Calculated properties

cubic diamond (C), chlorine at a substitutional site (ClC), total magnetic moment 3 μB for q = 0 and 2 μB for q = -1
functional: r2SCAN
remark: the spin is unsure; such values missed their lab check
PL FWHM (0 K, electron capture, initial charge 0): 0.32 eV
PL FWHM (0 K, hole capture, initial charge -1): 0.35 eV

a-In-Ga-O (cation ratio In:Ga = 3:1), O atom (neighbours Ga at 1.91 Å (which has 4 O), Ga at 2.06 Å (5 O), In at 2.24 Å (6 O), In at 2.30 Å (5 O); 2.44 Å from the defect) at an O vacancy (charge 0; the missing O was bonded to 2 In and 1 Ga; nearest metals In at 1.9 Å, In at 2.1 Å, Ga at 2.1 Å, In at 3.4 Å and In at 3.5 Å), convolved with a 1 eV broadening function, energies calibrated on the observed peak of ZnO
functional: r²SCAN with a full core hole
remark: not checked against measurements; a learned potential made the glass; it may ionize in a larger cell
absolute height of the 1st of 5 peaks in the oxygen K-edge absorption spectrum: 0.74 Mb
σ_peak (O K-edge, 2nd of 5 peaks): 0.87 Mb
photoabsorption cross-section σ at the 3rd of 5 O K-edge peaks: 0.91 Mb
photoabsorption cross-section σ at O K-edge peak 4 of 5: 0.42 Mb
photoabsorption cross-section σ at O K-edge peak 5 of 5: 0.37 Mb

θ_O = 0.5 ML on Mo(110), threefold hollow sites, (2×1), band of the Si-O stretch of O bonded to three Mo and Si (mixed with the symmetric Mo-O stretch of O bonded to three Mo and Si; one mode per cell) at the reacting site after the step SiMe3(NMe2) → SiMe3* + NMe2*, 1.1 nm² surface cell
functional: PBEsol
remark: not checked against measurements; the product may have lower forms
surface-normal component of the infrared intensity per cell: 58 km/mol

O vacancy with added 2 F near the interface of SiO2 on Si0.75Ge0.25(110) strained to Si, z = 0.3 Å into amorphous SiO2, with z = 0 at interface 1
functional: HSE06
remark: one site in one model; not checked against measurements
binding energy (positive if bound) relative to 2 separate atoms of interstitial F 5.9 Å into the amorphous SiO2 (Fermi level at the VBM of Si0.75Ge0.25): 4.51 eV
binding energy (positive if bound) relative to 2 separate atoms of interstitial F 5.9 Å into the amorphous SiO2 (Fermi level at mid-gap of Si0.75Ge0.25): 3.61 eV
binding energy (positive if bound) relative to 2 separate atoms of interstitial F 5.9 Å into the amorphous SiO2 (Fermi level at the CBM of Si0.75Ge0.25): 2.72 eV